{"compound": "ordered Sn₀.₂₅Si₀.₇₅", "space_group": "Cm", "method": "GFN1-xTB (tight binding)", "cell volume per atom [A^3/atom]": 24.1}
{"compound": "MgLaSn2", "space_group": "P4/mmm", "method": "optB88-vdW", "formation energy [eV/atom]": -0.54}
{"compound": "TiMoWAl", "space_group": "P4mm", "method": "HISS+SOC", "electronic density of states near the Fermi level (within about 0.2 eV) [states/eV per atom]": 0.346, "mean Fermi velocity ⟨vF⟩ [10⁵ m/s]": 3.845}
{"compound": "Mg2SiO4", "space_group": "P-3m1", "method": "PBEsol+D3(BJ)", "computed direct gap Eg,dir [eV]": 4.795, "experimental value": "Mg2SiO4 (forsterite, Pnma): band gap = 7.8 eV"}
{"compound": "IrSF", "space_group": "P3m1", "system": "2 GPa", "method": "SevenNet-l3i5+D3(BJ) (machine-learned potential)", "cell volume per atom [A^3/atom]": 15.5}
{"compound": "MgTiN₂", "space_group": "R3̄m", "method": "r2SCAN+rVV10", "cell volume per atom [A^3/atom]": 9.7}
{"compound": "In₇N₃Sb₄", "space_group": "R3", "system": "2 GPa", "method": "HISS+SOC", "remark": "doubtful", "computed band gap [eV]": 0.32}
{"compound": "TaNiCu4", "space_group": "F-43m", "system": "on the lattice of TaPtCu4", "method": "HISS", "remark": "without LO-TO splitting", "highest optical phonon frequency at Γ [1/cm]": 382}
{"compound": "KNa2ZnH5", "space_group": "Immm", "method": "PET-OMat-S (machine-learned potential)", "incompressibility [GPa]": 28}
{"compound": "BeGaAlSe₄", "space_group": "I4̄", "method": "DFT-PBEsol", "remark": "without LO-TO splitting", "highest optical phonon frequency at Γ [1/cm]": 491}
{"compound": "LuSbO4", "space_group": "I41/a", "system": "on the lattice of LaSbO4", "method": "DFT-HSE06", "computed direct gap Eg,dir [eV]": 3.632}
{"compound": "ScNiSn", "space_group": "F4̄3m", "method": "DFT-r2SCAN", "a-axis lattice constant [Å]": 6.138, "crystal density [g/cm^3]": 6.385, "average distance from each atom to its closest neighbor [Å]": 2.658}